Computed values

According to r2SCAN+rVV10, the α-Li2O (111)/trigonal SiO2 (10-10) interface has a shortest interatomic distance across the interface of 1.61 Å.
At the r2SCAN+rVV10 level, Pm-3m ZrRh3(100) on F-43m InAs(100) shows a shortest interatomic distance across the interface of 2.38 Å and an interface dipole of 0.799 eV.
According to r2SCAN+rVV10, the hexagonal C (0001)/orthorhombic In4Se3 (010) interface has a shortest interatomic distance across the interface of 3.43 Å and an interface dipole of -0.351 eV.
According to r2SCAN+rVV10, the monoclinic Ni3Sn4 (20-1)/orthorhombic SnS (100) interface has a shortest interatomic distance across the interface of 2.59 Å and an interface dipole of 0.141 eV.
According to r2SCAN+rVV10, the α-Al (100)/cubic Ba2MgWO6 (100) interface has a shortest interatomic distance across the interface of 1.84 Å and an interface dipole of 0.352 eV.
According to r2SCAN+rVV10, the AlB2-type ThNi2 (10-10)/tetragonal GeO2 (100) interface has a shortest interatomic distance across the interface of 1.88 Å and an interface dipole of -1.46 eV.
At the r2SCAN+rVV10 level, the FeB-type ZrGe (001)/tetragonal Ba4Sb2O (001) interface shows a shortest interatomic distance across the interface of 3.04 Å and an interface dipole of 0.918 eV.
According to r2SCAN+rVV10, the body-centered cubic Nb (100)/monoclinic GeS2 (001) interface has a shortest interatomic distance across the interface of 2.39 Å and an interface dipole of -1.54 eV.